Simulation summary

formula; space group; functional; remark; elastic constant C13 [GPa]; elastic constant C33 [GPa]; elastic constant C44 [GPa]; largest spin moment on one atom [μB]; magnetocrystalline anisotropy (positive for an easy axis) [meV/atom]; magnetocrystalline anisotropy per volume (positive for an easy axis) [MJ/m³]
CrCo7; P-6m2; LDA; doubtful; 147.0; 534.5; 130.0; 1.368; -0.001; -0.015